DFT results

adsorbed B monomer on the clean (001) surface of beta-Mo2N by r²SCAN+rVV10 (remark: not checked against measurements; the slab's magnetism may be an artefact) → E_ads (vs. isolated atom, negative = bound) -7.118 eV
a single Ir adatom on Al(111) under 1.5% of biaxial compression by r²SCAN+rVV10 (remark: this method missed its lab check on metal adatoms) → E_ads (vs. isolated atom, negative = bound) -6.638 eV
a single Co adatom on Cu(111) under 3% of biaxial compression by r²SCAN+rVV10 (remark: this method missed its lab check on metal adatoms) → E_ads (vs. isolated atom, negative = bound) -3.141 eV
single Hf adatom on bare CoSi2(111), ending in a Si-Co-Si trilayer by rev-vdW-DF2 (remark: the same calculation in r2SCAN+rVV10 missed its lab check on metal adatoms) → E_ads (vs. isolated atom, negative = bound) -7.272 eV
individual Mg atom on the (111) surface of Pt by PBEsol (remark: the same calculation in r2SCAN+rVV10 missed its lab check on metal adatoms) → E_ads (vs. isolated atom, negative = bound) -3.260 eV
a single Ta adatom on monolayer 1T-HfS2 by PBEsol (remark: the same calculation in r2SCAN+rVV10 missed its lab check on metal adatoms) → E_ads (vs. isolated atom, negative = bound) -6.349 eV
isolated Pt atom adsorbed on 1L-WS2 at +1.5% biaxial strain by HSE06+D3(BJ)//r²SCAN+rVV10 (remark: the same calculation in r2SCAN+rVV10 missed its lab check on metal adatoms) → E_ads (vs. isolated atom, negative = bound) -2.824 eV
single Ge adatom on Ge(100)-(2×1), with one H on each dimer atom by PBEsol (remark: not checked against measurements) → E_ads (vs. isolated atom, negative = bound) -2.836 eV
individual Sb atom on the (100) surface of Fe by r²SCAN+rVV10 (remark: not checked against measurements) → E_ads (vs. isolated atom, negative = bound) -4.615 eV
single Os adatom on clean TiN(100) by rev-vdW-DF2 (remark: the same calculation in r2SCAN+rVV10 missed its lab check on metal adatoms) → E_ads (vs. isolated atom, negative = bound) -4.737 eV
individual Sn atom on the (100) surface of Ag by PBEsol (remark: the same calculation in r2SCAN+rVV10 missed its lab check on metal adatoms) → E_ads (vs. isolated atom, negative = bound) -3.713 eV
single Sn atom adsorbed on monolayer 1T-PtSe2 by PBEsol (remark: the same calculation in r2SCAN+rVV10 missed its lab check on metal adatoms) → E_ads (vs. isolated atom, negative = bound) -1.983 eV
Ti monomer on monolayer MoTe2 by HSE06+D3(BJ)//r²SCAN+rVV10 (remark: the same calculation in r2SCAN+rVV10 missed its lab check on metal adatoms) → E_ads (vs. isolated atom, negative = bound) -1.977 eV
individual Fe atom on the (111) surface of Ir by PBEsol (remark: the same calculation in r2SCAN+rVV10 missed its lab check on metal adatoms) → E_ads (vs. isolated atom, negative = bound) -4.895 eV
single adatom of W on Mo(110) with one quarter of its top-layer sites taken by Mg by PBEsol (remark: the same calculation in r2SCAN+rVV10 missed its lab check on metal adatoms; the added element's arrangement is assumed) → E_ads (vs. isolated atom, negative = bound) -7.490 eV
a single S adatom on bare NiSi(010), in the setting Pnma, whose b is the shortest axis by rev-vdW-DF2 (remark: not checked against measurements; probably depends on the cell's size; the thin slab distorts; the surface is metastable, as it has a lower form) → E_ads (vs. isolated atom, negative = bound) -5.117 eV
single Pt adatom on clean ZrN(100) by RPBE (remark: the same calculation in r2SCAN+rVV10 missed its lab check on metal adatoms; the program warned about an electronic state) → E_ads (vs. isolated atom, negative = bound) -4.370 eV
single Mn adatom on 1.5% biaxially tensile-strained Au(111) by RPBE (remark: the same calculation in r2SCAN+rVV10 missed its lab check on metal adatoms) → E_ads (vs. isolated atom, negative = bound) -2.264 eV
Ge/H/Si(100)-(2×1) (single Ge adatom, one H per dimer atom) by HSE06+D3(BJ)//r²SCAN+rVV10 (remark: not checked against measurements) → E_ads (vs. isolated atom, negative = bound) -2.631 eV
single Si adatom on clean InAs(110) by rev-vdW-DF2 (remark: not checked against measurements; the adatom is metastable, as it's lower once it enters or rearranges the surface) → E_ads (vs. isolated atom, negative = bound) -2.901 eV
a single P adatom on bare NiAl(110) by rev-vdW-DF2 (remark: not checked against measurements) → E_ads (vs. isolated atom, negative = bound) -4.443 eV
lone Al adatom on 3% biaxially compressed W(110) by r²SCAN+rVV10 (remark: this method missed its lab check on metal adatoms) → E_ads (vs. isolated atom, negative = bound) -4.115 eV
S monomer on monolayer WSe2 by rev-vdW-DF2 (remark: not checked against measurements) → E_ads (vs. isolated atom, negative = bound) -1.735 eV
single Ti adatom on 3% biaxially tensile-strained Ta(110) by PBEsol (remark: the same calculation in r2SCAN+rVV10 missed its lab check on metal adatoms; functionals disagree on its spin) → E_ads (vs. isolated atom, negative = bound) -5.367 eV